Calculated properties

[MS2] wurtzite ZnSe (space group #186), initially wurtzite (remark: doubtful: it includes the strain energy of another functional's geometry): total energy with respect to the P63mc structure (form 1) = 3.49 meV/atom